DFT results

Within HSE, argon in an interstitial position (Arᵢ) in YAl₃N₄ [Cm] (chemically ordered alloy) (remark: the guest may have taken a host atom's site; this charge state isn't settled) is found to have a distance from the Ar atom to its nearest neighbour, Al (charge +3) of 2.73 Å.